Simulation summary

transition-state theory on rev-vdW-DF2//r2SCAN+rVV10 (no better than guessing on published processes) gives the initial uptake of MoO2Cl2 after the inhibitor butanal (100 Pa; a layer with a one-molecule gap in each cell wherever it stays) on bare Mo(110) as against amorphous HfO2 with 6.7 × 10¹⁴ OH/cm² (precursor pressure at the surface 10 Pa) (remark: this method missed its lab check on sticking probabilities; first steps on ideal surfaces, not a film's selectivity; one patch of a glass that a learned potential made; this approach missed its lab check on selectivity; uptake on HfO2 is rough; uptake on Mo(110) is rough) a log10 of the uptake rate ratio of Mo(110) to HfO2 at 250 °C of 0.0 and a log10 of the uptake rate ratio of Mo(110) to HfO2 at 400 °C of 0.1.